First-principles data

Calculations on a loss peak (mostly the bend of OH bonded to La and Si) in the infrared difference spectrum (after less before, reacting groups only, field normal to the surface, 20 cm-1 line width) of the step La-O-H* + Hf(NMe2)4 → La-O-Hf(NMe2)3* + HNMe2 (earlier: LaCp3 binds at O-H and loses Cp as CpH, then H2O replaces the grafted group's Cp with OH, releasing CpH (twice)) on α-cristobalite SiO2(101) with 4.9 single silanols per nm² (1.6 nm² cell) with r2SCAN+rVV10 (remark: such values missed their lab check in r2SCAN+rVV10; other bonds also changed, which the equation doesn't show; the product may have lower forms) yield a band position (harmonic approximation) of 1142 cm-1.
Calculations on the band of the antisymmetric Si-C stretch of CH3 bonded to Mo and Si (one mode per cell) at the reacting site before the step F* + SiMe3* → SiMe3F (earlier: SiMe3F dissociates at its bond to F) on Mo(110) with no preadsorbed species (in-plane cell area of 1.1 nm²) with rev-vdW-DF2 (remark: such values missed their lab check in r2SCAN+rVV10) yield a band position (harmonic approximation) of 625 cm-1.
With DFT (r2SCAN), we obtain for the (O_i + Si_Ga) complex in β-Ga2O3 in C2/m (charge -1, at a 4-fold site of Ga, C1 symmetry, local vibrational mode: the 2nd highest of 3) (remark: its lab check passed, but had no case like this; the structure may be metastable in r2SCAN) a harmonic wavenumber ν̃ of 871 cm-1, an ω_harm (defect ²⁸Si → ³⁰Si) of 869 cm-1, a harmonic LVM frequency with the defect's ¹⁶O replaced by ¹⁸O of 865 cm-1 and a harmonic wavenumber after ¹⁶O → ¹⁸O isotope substitution at an O site 2.34 Å from the defect O atom of 854 cm-1.
Calculations on the band of the wag of NH2 bonded to N and Rh (mixed with the bend of NH bonded to N and two Rh; one mode per cell) at the reacting site after the step N2H4 → NHNH2* + H* (N2H4 dissociates at a bond to H) on Rh(111) with no preadsorbed species (in-plane cell area of 1.0 nm²) with DFT (PBEsol) (remark: such values missed their lab check in r2SCAN+rVV10; the product may have lower forms) yield a band position (harmonic approximation) of 1014 cm-1.